First-principles data

InGaZnO₄ (amorphous, low density, 5.24 g/cm³), Zn atom (bonded to 4 O; 2.64 Å from the defect) at interstitial H (charge -1; as H on metal; nearest metals In at 1.8 Å, In at 1.9 Å, Zn at 2.6 Å, Ga at 2.8 Å and In at 3.4 Å); LAK on r2SCAN geometries (remark: such values missed their lab check; a learned potential made the glass; usually not the lowest form at this charge; includes a lasting rearrangement of the glass); C_Q(⁶⁷Zn): 19.7 MHz
gas-phase reaction NiF2 + NH3 → NiF(NH2) + HF; ωB97M(2)//PBE0-D3(BJ) (remark: not checked against measurements); reaction enthalpy change, ΔH_rxn (298 K): 29.2 kJ mol⁻¹
bare W(110), reaction [C5H4N]* + Mo(CO)6 → [C5H4N]Mo(CO)5* + CO at a full inhibitor layer of pyridine (bound by pyridine → C5H4N* + ½ H2; 4.7 per nm²), 1.48 nm² cell; r2SCAN+rVV10 (remark: not checked against measurements; a higher saddle may lie on the way); transition-state energy relative to the separated reactants: 2.45 eV; reaction barrier from the adsorbed state: 2.89 eV
α-aluminium oxide in R3̄c, native Al interstitial, charge -2, spin 1/2, about C3 symmetry, nucleus: Al with 3 O at 1.80 Å and 1 Al at 2.25 Å, part of the defect, 2.42 Å from the atom with the most spin; DD-PBE0 on HSE06 geometries (remark: the state is in doubt); aluminum-27 nuclear quadrupole coupling eQV_zz/h: -25.5 MHz; site spin magnetisation (Voronoi-cell integration): 0.314 electrons